At the DFT-r2SCAN level, wurtzite-type AlN with magnesium substituted on 12.5% and molybdenum on 4.17% of the cation sites (stress-free, Al40Mg6Mo2N48 SQS supercell, one configuration) (remark: the same calculation in r2SCAN+rVV10 missed its lab check) shows an electronic dielectric constant in the basal plane of 4.67 and an ε∞ parallel to c of 5.10.

At the DFT-r2SCAN level, wurtzite GaN with Zn on 16.7% of the cation sites and Nb on 8.33% of the cation sites (stress-free, one quasi-random Ga36Zn8Nb4N48 cell) (remark: the same calculation in r2SCAN+rVV10 missed its lab check) shows an electronic dielectric constant in the basal plane of 5.94 and an ε∞ parallel to c of 6.16.

According to DFT-PBEsol, wurtzite-type GaN (unstrained) (remark: the same calculation in r2SCAN+rVV10 missed its lab check) has an electronic dielectric constant in the basal plane of 5.84 and an ε∞ parallel to c of 6.03.

At the DFT (LDA) level, AlN (wurtzite), In content 4.17% of cation sites (stress-free, Al46In2N48 SQS supercell, one configuration) (remark: the same calculation in r2SCAN+rVV10 missed its lab check) shows an electronic dielectric constant in the basal plane of 4.55 and an ε∞ parallel to c of 4.77.

According to DFT-r2SCAN, GaN (wurtzite), Y content 33.3% of cation sites (film orientation (0001), +2% biaxial strain, Ga32Y16N48 simulation cell, one quasi-random structure) (remark: the same calculation in r2SCAN+rVV10 missed its lab check) has an electronic dielectric constant in the basal plane of 6.10 and an ε∞ parallel to c of 6.07.

At the DFT (LDA) level, ZnO (wurtzite), Cd content 25% of cation sites (film orientation (0001), -2% biaxial strain, Zn36Cd12O48 simulation cell, one quasi-random structure) (remark: the same calculation in r2SCAN+rVV10 missed its lab check; the gap is narrow, which makes responses unsure) shows an electronic dielectric constant in the basal plane of 6.67 and an ε∞ parallel to c of 6.51.

At the r²SCAN+rVV10 level, wurtzite AlN with Ti on 2.08% of the cation sites and C on 2.08% of the anion sites (stress-free, one quasi-random Al47TiCN47 cell) (remark: this method missed its lab check) shows an electronic dielectric constant in the basal plane of 4.29 and an ε∞ parallel to c of 4.57.

At the DFT-PBEsol level, AlN (wurtzite), Y content 16.7% of cation sites (film orientation (0001), -1% biaxial strain, Al40Y8N48 simulation cell, one quasi-random structure) (remark: the same calculation in r2SCAN+rVV10 missed its lab check) shows an electronic dielectric constant in the basal plane of 5.14 and an ε∞ parallel to c of 5.31.